GGA-PBE predicts that Fe2Pt3Ni3 in Pmmm has a magnetic moment of 1.17 μB/atom.
r²SCAN gives LaMnSi in P4/nmm (spins alternating (110) planes) a magnetic moment of 0.00 μB/atom. In experiments on LaMnSi (PbFCl type, P4/nmm), the saturation moment per atom is 0.08 μB.
TPSS predicts that La2CoZrO6 in P4/mmm has a magnetic moment of 0.09 μB/atom.
revPBE gives IrCo in R-3m a magnetic moment of 0.00 μB/atom.
rSCAN gives Hf6VSiC4 in P-6m2 a magnetic moment of 0.12 μB/atom.
PBE+D3(BJ)-ATM gives Mg14VGa in Amm2 a magnetic moment of 0.20 μB/atom.
rev-vdW-DF2 gives NiP2GeSe6 in C2 (constrained to the NiP2SnSe6 lattice) a magnetic moment of 0.20 μB/atom.
GGA-PBEsol gives Mn3OF5 in P-1 ((001) plane strained biaxially by +4.5%) (remark: not the ground state) a magnetic moment of 1.56 μB/atom.